PBEsol run on Y₈C₂BiPb₃ in Amm2, No. 38 (remark: without LO-TO splitting) finished: highest-frequency Γ mode without LO–TO splitting = 539 cm⁻¹